HSE06 on r²SCAN geometries gives 3C-SiC (space group F-43m) doped with 1.5×10²¹ cm⁻³ Te occupying 3.12% of the Si sites (periodic dopant array, charge state q = 0, cell fixed to the undoped r2SCAN lattice, local symmetry -43m, no SOC) (remark: not checked against measurements; another form is close in energy, and other methods may prefer it) a penetration of the Fermi level into the rigid conduction band of the undoped host filled with as many electrons of 0.983 eV and a N(E_F) of the undoped host with rigid bands filled to the same electron concentration of 5.4e+21 per eV per cm³.

TASK on r²SCAN geometries gives hexagonal SiC (4H, P6₃mc) containing 7.6×10²⁰ Sb atoms/cm³ in place of 1.56% of the Si atoms (periodic supercell, dopant charge state q = 0, h site next to 4 C, undoped r2SCAN cell parameters, site point group 3m, SOC not included) (remark: not checked against measurements; another form is close in energy, and other methods may prefer it) a Fermi level relative to the conduction band minimum of the undoped host at the same electron concentration with a jellium background of 0.337 eV.

LAK on r²SCAN geometries gives P-substituted 3C-SiC (F-43m, 0.926% of the C sublattice, dopant concentration 4.5×10²⁰ cm⁻³) (periodic charge-neutral doping, pristine r2SCAN lattice constants, SOC not included) (remark: not checked against measurements) an ε_F − ε_c of 0.279 eV.

TASK on r²SCAN geometries gives 3C-SiC (space group F-43m) doped with 1.8×10²¹ cm⁻³ As occupying 3.7% of the Si sites (periodic charge-neutral doping, pristine r2SCAN lattice constants, SOC not included) (remark: not checked against measurements) a Fermi level relative to the conduction band minimum of the undoped host at the same electron concentration with a jellium background of 0.766 eV.

LAK on r²SCAN geometries predicts that In-site-doped InP (F-43m) with 3.1×10²⁰ Si atoms per cm³ (1.56% of that sublattice) (periodic impurity array (q = 0), undoped r2SCAN+rVV10 latt. params., w/o SOC) (remark: not checked against measurements; the Fermi level is uncertain; the sampled k-points may miss some valleys) has an ε_F − ε_c of 0.770 eV.

HSE06 on r²SCAN geometries predicts that 3C-SiC (space group F-43m) doped with 1.8×10²¹ cm⁻³ Sb occupying 3.7% of the Si sites (periodic charge-neutral doping, pristine r2SCAN lattice constants, SOC not included) (remark: not checked against measurements) has an ε_F − ε_c of 0.741 eV.

HSE06 on r²SCAN geometries predicts that Si-site-doped SiGe (F-43m) with 8.7×10²⁰ P atoms per cm³ (3.7% of that sublattice) (ordered alloy, neutral dopants in a periodic supercell, undoped r2SCAN lattice parameters, without SOC) (remark: not checked against measurements) has a Fermi level relative to the conduction band minimum of the undoped host at the same electron concentration with a jellium background of 0.269 eV.

TASK on r²SCAN geometries predicts that Si (Fd-3m) with Te on 1.56% of the Si sites (7.7×10²⁰ cm⁻³) (periodic array of neutral dopants, at the undoped r2SCAN lattice, no spin-orbit coupling) (remark: not checked against measurements) has a penetration of the Fermi level into the rigid conduction band of the undoped host filled with as many electrons of 0.361 eV and a N(E_F) of the undoped host with rigid bands filled to the same electron concentration of 7.6e+21 per eV per cm³.

TASK on r²SCAN geometries predicts that Si3Ge (P-4m2) with Bi on 0.694% of the Si sites (2.5×10²⁰ cm⁻³) (ordered alloy, periodic array of neutral dopants, site beside 2 Si and 2 Ge, at the undoped r2SCAN lattice, site symmetry mm2, no spin-orbit coupling) (remark: not checked against measurements; another form is close in energy, and other methods may prefer it; the sampled k-points may miss some valleys) has a Fermi level relative to the conduction band minimum of the undoped host at the same electron concentration with a jellium background of 0.299 eV.

r²SCAN predicts that InGaZnO4 (R3m) with Lu on 25% of the Zn sites (3.1×10²¹ cm⁻³) (crystal with Ga and Zn in separate layers, periodic array of neutral dopants, at the undoped r2SCAN lattice, no spin-orbit coupling) (remark: not checked against measurements) has a penetration of the Fermi level into the rigid conduction band of the undoped host filled with as many electrons of 1.979 eV and a N(E_F) of the undoped host with rigid bands filled to the same electron concentration of 3.4e+21 per eV per cm³.

TASK on r²SCAN geometries gives InGaZnO4 (space group R3m) with 1.56% H substitution on the O sublattice (7.7×10²⁰ cm⁻³) (crystal with Ga and Zn in separate layers, periodic array of neutral dopants, site beside 1 Ga and 3 Zn, at the undoped r2SCAN lattice, no spin-orbit coupling) (remark: not checked against measurements; the Fermi level is uncertain) an ε_F − ε_c of 0.819 eV.

TASK on r²SCAN geometries predicts that In2O3 (cubic, Ia-3) with a substitutional Sn content of 9.5×10²⁰/cm³ (3.12% of In lattice sites) (r2SCAN cell dimensions of the dopant-free crystal, periodic neutral dopants on 6-coordinate sites with O ligands, local point group -3, spin-orbit effects excluded) (remark: not checked against measurements; another form is close in energy, and other methods may prefer it) has a Fermi level relative to the conduction band minimum of the undoped host at the same electron concentration with a jellium background of 1.119 eV.

LAK on r²SCAN geometries predicts that S-substituted GaN (P63mc, N-site dopant fraction 1.39%, dopant density 6.1×10²⁰ cm⁻³) (periodic charge-neutral doping, pristine r2SCAN lattice constants, SOC not included) (remark: not checked against measurements) has a Fermi level relative to the conduction band minimum of the undoped host at the same electron concentration with a jellium background of 0.931 eV.

HSE06 on r²SCAN geometries predicts that P42/mnm SnO2 with [H_O] = 1.1×10²¹ cm⁻³ (2.08% of O sites) (periodic charge-neutral doping, pristine r2SCAN lattice constants, SOC not included) (remark: not checked against measurements) has a Fermi level relative to the conduction band minimum of the undoped host at the same electron concentration with a jellium background of 1.356 eV.

TASK on r²SCAN geometries gives InGaZnO4 (R3m) with Si on 25% of the In sites (3.1×10²¹ cm⁻³) (crystal with Ga and Zn in separate layers, periodic array of neutral dopants, at the undoped r2SCAN lattice, no spin-orbit coupling) (remark: not checked against measurements) an ε_F − ε_c of 1.837 eV.

r²SCAN gives Bi-substituted 3C-SiC (F-43m, 0.926% of the Si sublattice, dopant concentration 4.5×10²⁰ cm⁻³) (periodic charge-neutral doping, pristine r2SCAN lattice constants, SOC not included) (remark: not checked against measurements) an ε_F − ε_c of 0.301 eV.

LAK on r²SCAN geometries gives 3C-SiC (F-43m) with P on 3.7% of the Si sites (1.8×10²¹ cm⁻³) (periodic array of neutral dopants, at the undoped r2SCAN lattice, no spin-orbit coupling) (remark: not checked against measurements) an ε_F − ε_c of 0.686 eV.

TASK on r²SCAN geometries predicts that In-site-doped InAs (F-43m) with 6.6×10²⁰ Si atoms per cm³ (3.7% of that sublattice) (periodic impurity array (q = 0), undoped r2SCAN+rVV10 latt. params., w/o SOC) (remark: not checked against measurements; the sampled k-points may miss some valleys) has a Fermi level relative to the conduction band minimum of the undoped host at the same electron concentration with a jellium background of 1.288 eV.

HSE06 on r²SCAN geometries predicts that heavily tellurium-doped InAs (F-43m, 1.1×10²¹ dopant atoms/cm³ on 6.25% of the arsenic sites) (periodic impurity array (q = 0), undoped r2SCAN+rVV10 latt. params., w/o SOC) (remark: not checked against measurements; the sampled k-points may miss some valleys) has an ε_F − ε_c of 1.480 eV.

LAK on r²SCAN geometries predicts that 4H-SiC:As (P63mc, [As] = 1.3×10²¹ cm⁻³, 2.78% of Si sites) (charge-neutral periodic doping, quasicubic site bonded to 4 carbon atoms, cell fixed to the undoped r2SCAN lattice, dopant site symmetry 3m, no spin-orbit interaction) (remark: not checked against measurements; another form is close in energy, and other methods may prefer it) has a Fermi level relative to the conduction band minimum of the undoped host at the same electron concentration with a jellium background of 0.372 eV.

LAK on r²SCAN geometries predicts that Ge-site-doped SiGe (F-43m) with 7.3×10²⁰ P atoms per cm³ (3.12% of that sublattice) (ordered alloy, neutral dopants in a periodic supercell, undoped r2SCAN lattice parameters, without SOC) (remark: not checked against measurements) has a Fermi level relative to the conduction band minimum of the undoped host at the same electron concentration with a jellium background of 0.226 eV.

TASK on r²SCAN geometries predicts that β-Ga2O3 (C2/m) with F on 1.11% of the O sites (6.3×10²⁰ cm⁻³) (periodic array of neutral dopants, site beside 3 Ga (1 of them tetrahedral), at the undoped r2SCAN lattice, site symmetry m, no spin-orbit coupling) (remark: not checked against measurements; another form is close in energy, and other methods may prefer it) has a penetration of the Fermi level into the rigid conduction band of the undoped host filled with as many electrons of 0.773 eV and a N(E_F) of the undoped host with rigid bands filled to the same electron concentration of 1.4e+21 per eV per cm³.

HSE06 on r²SCAN geometries gives heavily sulfur-doped InAs (F-43m, 1.1×10²¹ dopant atoms/cm³ on 6.25% of the arsenic sites) (periodic impurity array (q = 0), undoped r2SCAN+rVV10 latt. params., w/o SOC) (remark: not checked against measurements; the sampled k-points may miss some valleys) a Fermi level relative to the conduction band minimum of the undoped host at the same electron concentration with a jellium background of 1.519 eV.

LAK on r²SCAN geometries gives 3C-SiC (F-43m) with N on 3.7% of the C sites (1.8×10²¹ cm⁻³) (periodic array of neutral dopants, at the undoped r2SCAN lattice, no spin-orbit coupling) (remark: not checked against measurements) a Fermi level relative to the conduction band minimum of the undoped host at the same electron concentration with a jellium background of 0.699 eV.